Calculated properties

* chalcopyrite CdGeAs2 (space group I-42d), Ru atom occupying a Cd lattice site (RuCd), sublattice concentration 1/10: PBEsol+DMFT max. long-lived d moment (PM state) 0.313 μ_B, maximum instantaneous local moment of a d shell 1.425 μ_B
* V-Fe-Pt compound V2FePt6 (space group P-62m), (10-10) face, film thickness 6.4 Å: PBEsol+DMFT (remark: not the ground state) max. long-lived d moment (PM state) 2.830 μ_B, maximum instantaneous local moment of a d shell 2.970 μ_B
* Ta-V-Pt-Ni compound TaVPt4Ni2 (space group C222): PBEsol+DMFT max. long-lived d moment (PM state) 0.549 μ_B, maximum instantaneous local moment of a d shell 1.967 μ_B, effective mass enhancement 1.419
* Ag2Ti2HfS6 (space group P-31m), Mg substituting for Ti, 25% Mg: PBEsol+DMFT max. long-lived d moment (PM state) 0.465 μ_B, maximum instantaneous local moment of a d shell 1.535 μ_B